Simulation summary

Task: estimate the GLLB-SC result for α-quartz SiO2 (P3_221) (+3% uniaxial strain along [0001]) (remark: doubtful).
Answer: hole conductivity effective mass (directional harmonic mean) 4.494 m_e

Task: estimate the DFT-LDA result for PbCdI4 (P3m1) (+1.2% biaxial strain in the (0001) plane).
Answer: lowest zone-center optical phonon frequency (negative if imaginary) 16.61 1/cm

Task: estimate the DFT-LDA result for MgCdS2 (P3m1) (at 8 GPa).
Answer: volume strain ε_V -9.587 %

Q: What does PBE+U give for K5Fe2VO6 (I-42d)?
A: The formation energy is -1.71 eV atom⁻¹.